Calculated properties

When AcPdSi<sub>3</sub> (space group No. 107) is calculated with r2SCAN, the net spin moment is 0.00 μB per atom.
When Ag6SbF12 (space group R-3) is calculated with r2SCAN+rVV10 (remark: the magnetic order is undecided), the net spin moment is 0.05 μB per atom.